Computed values

Within HSE06, LaYPt4Ni6 (Immm) (without spin polarization) is found to have a calculated energy gap of 0.00 eV.
Al3AsS3 (Cm) was studied in evGW0@r2SCAN, where its photon energy at which the absorption coefficient reaches 10 μm⁻¹ equals 4.917 eV, its reflectivity R(λ = 589 nm) equals 15.66 %, its refractive index at 589 nm equals 2.310, its 589 nm extinction coefficient equals 0.000, its refractive index at 193 nm equals 3.296 and its 193 nm extinction coefficient equals 1.433.
Within r2SCAN+rVV10, V4ZrS10 (P-3m1) is found to have a unit-cell edge length a of 3.359 Å, a c-axis length of 28.52 Å, a theoretical density of 3.668 g/cm³, an average nearest-neighbor distance of 2.406 Å, a minimum first-shell coordination distance d_min of S of 2.381 Å and a d_max from S to its first coordination shell of 2.505 Å.
Within MACE-MPA-0 (machine-learned potential), ordered Mg0.5Cd0.5MnTe2 (R3m) (remark: not the ground state) is found to have a compression modulus of 39 GPa.
Within rev-vdW-DF2, ZrVS2Se2 (P-3m1) (+1% biaxial strain in the (0001) plane) is found to have an ε⊥ (normal to the (0001) plane) of -0.484 %.
BeSe (P63/mmc) was studied in r2SCAN, where its V/N equals 14.8 Å3/atom.
Within r2SCAN, Cd3Y3AgCuZn (P-6) is found to have a V/N of 21.9 Å3/atom.
MgTiGa2 (P4/mmm) was studied in PET-MAD-S 1.6 (machine-learned potential), where its G_VRH equals 39.86 GPa, its isotropic Young's modulus in the Voigt–Reuss–Hill (VRH) scheme equals 102.6 GPa, its stiffness matrix element C11 equals 143.7 GPa, its stiffness matrix element C12 equals 40.18 GPa, its stiffness matrix element C13 equals 57.24 GPa and its stiffness matrix element C33 equals 124.6 GPa.